Computed values

| formula | space group | system | functional | result | observed |
|---|---|---|---|---|---|
| Al$_3$U | Pm$\bar{3}$m, No. 221 | without spin polarization | DFT-r2SCAN | crystal density 7.04 g cm⁻³; cohesive energy (E$_{coh}$) 4.14 eV per atom; Fermi-level density of states 1.774 per eV per atom | Al3U (AuCu3 type, Pm-3m): density = 6.7 g/cm³ (X-ray density) |
| MgGe$_2$Te$_2$(01$\bar{1}$1) | P$\bar{3}$m1, No. 164 | - | r2SCAN+rVV10 | work function 5.13 eV | - |
| FeCaB$_2$ | Pnma, No. 62 | - | DFT-r2SCAN | volume 12.1 Å³/atom | - |
| Mn$_{13}$Ge$_2$ | P$\bar{1}$, No. 2 | - | DFT-r2SCAN | shear modulus of elasticity 43 GPa; Young's modulus E 110 GPa | - |